DFT results

Within r2SCAN, an In atom (bonded to 6 O; 3.98 Å from the defect) at interstitial H (charge -1; as H on metal; nearest metals Zn at 1.6 Å, Zn at 1.7 Å, Zn at 2.9 Å, Zn at 3.1 Å and In at 3.3 Å) in low-density amorphous structure of InGaZnO4 at 5.53 grams per cubic centimetre (remark: not checked against measurements; a learned potential made the glass; usually not the lowest form at this charge; without the cell's charged background, about 0.2 eV higher per unit of positive charge; with the core hole its sign may differ) is found to have a ΔEB(In 1s, initial state) with respect to the pristine-film In average of 0.35 eV and a change in the atom's initial-state In 1s binding energy on introducing the defect of -0.12 eV.